First-principles data

[HSE06 on r2SCAN geometries] amorphous ternary oxide containing gallium and zinc in a mole ratio of 5 to 1, O atom (bonded to 3 Ga and 1 Zn at 1.86 to 2.20 Å), defect-free, quenched sample 3 (remark: such values missed their lab check; a learned potential made the glass): ¹⁷O C_Q = 3.43 MHz
[harmonic transition-state theory on r2SCAN+rVV10//rev-vdW-DF2] MoO2Cl2(ads) → MoOCl2(ads) + O(ads) on MoSi2(112) (tetragonal, Si termination, H precoverage 7.3 nm⁻²), 1.24 nm² cell (remark: the same calculation in rev-vdW-DF2 missed its lab check on clean surfaces' barriers; the surface itself rearranges; the layer rearranges into a higher form than its reference, and a lower one may exist; an adsorbed state may be short-lived; it may split as it lands; may be too fast, as any rise to the separated fragments isn't counted): log10 of the forward rate coefficient in s⁻¹ at 200 °C = 5.1, log10 of the forward rate coefficient in s⁻¹ at 300 °C = 6.5, log10 of the forward rate coefficient in s⁻¹ at 400 °C = 7.6
[r2SCAN+rVV10] WF6 adsorbed on a clean amorphous HfO2 surface, coverage 0.84 per nm², intact (remark: one small patch, and a learned potential made the glass; at best metastable, as a reacted form is lower in r2SCAN+rVV10; a bond of the surface opens): net atoms-in-molecules (Bader) charge on the adsorbate = -0.60 e, vacuum level shift ΔE_vac due to adsorption = 0.74 eV
[r2SCAN] HfZrO4 [#7], Ta dopant on a Hf site adjacent to a La dopant on a Hf site, an ordered alloy, in its lowest form at each charge (remark: not checked against measurements): acceptor ionization energy (0/−1) = 4.10 eV, d(E_T − E_V)/dp, 0/-1 level = 15 meV/GPa, pressure coefficient of the (0/-1) transition level relative to the conduction band, as depth below the CBM = -2 meV/GPa
[HISS] monoclinic Ga2O3, Pd dopant on a Ga site, on the Ga site with 6 O neighbours at a mean 2.00 Å, net spin 1 μB at charge 0 and 2 μB at charge -1 (remark: such barriers missed their lab check, and real ones can be far lower): height of the crossing point above the initial-state minimum in the configuration coordinate diagram, electron capture at q = 0 = 0.03 eV, E_b (Marcus), electron capture, q = 0 = 0.04 eV
[r2SCAN+rVV10] wz-AlN with a cation-site Fe concentration of 4.17%, stress-free, one quasi-random Al46Fe2N48 cell, uniform polarization reversal through the layered hexagonal structure: cell volume per cation at the saddle point = 19.71 Å³, transition-state c/a ratio = 1.305, calculated band gap (at the transition state) = 1.35 eV
[PBEsol on HSE06 geometries] alpha-Al2O3, Si dopant on an Al site adjacent to a C dopant on an O site, charge +1, spin 1, about C1 symmetry, nucleus: O with 4 Al at 1.85 to 1.99 Å, 2.66 Å from the atom with the most spin: isotropic ¹⁷O HFCC = -7.33 MHz, ¹⁷O dipolar hyperfine coupling T (A∥ = a_iso + 2T) = -4.83 MHz, ¹⁷O quadrupolar coupling constant C_Q = 1.92 MHz, N↑ − N↓ in the atom's Voronoi cell = 0.058 electrons
[r2SCAN + Landauer transport] Co-for-Al substitution at the Σ7 [-111] (321) symmetrical tilt GB of RuAl (CsCl prototype), 3.0 solute atoms per nm² (remark: this method missed its lab check on pure metals' clean boundaries; what a magnetic solute adds depends strongly on the functional; may not be converged): solute-induced increase in specific grain boundary resistance = -0.010 fΩ m², specific resistance = 1.11 fΩ m², mean electron reflectance = 60.4 %, conductance per area from the Landauer formula = 0.5420 ×10¹⁵ S/m²
[r2SCAN ΔSCF on r2SCAN+rVV10 geometries] bare TiSi2 (001) substrate (C54 phase), surface Ti atom (bonded to 8 Si, and to Cl and Si of the adsorbate; level with the adsorbate-free surface's top heavy atom; one of 2 alike) beside intact adsorbed SiCl2, coverage 0.64 per nm² (remark: its lab check passed, but had no case like this; the thin slab distorts; the surface is metastable, as it has a lower form; its calibration, in a metal, may not carry over; at best metastable, as a reacted form is lower): Ti 2p3/2 core-level binding energy relative to E_F (calibrated against one experimental peak) = 453.84 eV
[LC-ωPBE-D3(BJ)/SMD//B3LYP-D4] the aqueous cleavage of the Hf-N bond of HfF3-NH2 (a cluster model of the oxidised surface of a nitride of Hf) by HF2⁻, 3 further explicit waters, etchant at 1 mol/L, a path on which the metal first binds the new group (remark: this method missed its lab check; includes the metal's uptake of water; the metal may hold too few waters): Gibbs free energy of the product complex relative to the separated reactants at 25 °C = -228.1 kJ/mol
[HSE06] InAl3As4 [#215], Mo dopant on an Al site, an ordered alloy, with the pure elements as reservoirs (remark: a hybrid suits this metal reservoir poorly; not checked against measurements): q minimizing the formation energy E_f(q) at E_F = E_g/2 above the VBM = 0.00 e, charge-state +1 formation energy (E_F at the VB maximum) = 2.12 eV
[r2SCAN] Pb solute at the Σ5(210)[001] STGB in bcc Mo, substituting for Mo on the boundary plane, one solute atom per 0.89 nm² (remark: this method missed its lab check): solute binding energy relative to a substitutional site in bulk Mo, negative if bound = -0.70 eV